Calculated properties

Q: What does r2SCAN meta-GGA give for the (20-21) face of Ta2Co3Si (tantalum cobalt silicide) [P63/mmc]?
A: The surface energy is 2.9 J/m².

Task: estimate the r2SCAN meta-GGA result for the (10-11) face of RbThS2 (rubidium thorium sulfide) [R-3m].
Answer: surface energy 0.5 J/m²

Task: estimate the r2SCAN meta-GGA result for the (0001) face of CoAu7Bi6Sb10 (cobalt gold bismuth antimonide) [R-3] (no spin).
Answer: surface energy 0.6 J/m²

Task: estimate the r2SCAN meta-GGA result for the (103) surface of Hf2TaC3 [Immm].
Answer: surface energy 1.8 J/m²